First-principles data

DFT-PBE predicts that tetragonal BeB₂C₂ in P-4m2, No. 115 has a density of 2.88 g/cm³, an energy above competing phases of 169 meV/atom and a cohesive energy of 6.34 eV/atom.
r2SCAN+rVV10 predicts that orthorhombic K₂Pd₃S₄ in Fmmm, No. 69 has a density of 4.26 g/cm³ and a cohesive energy of 3.88 eV/atom.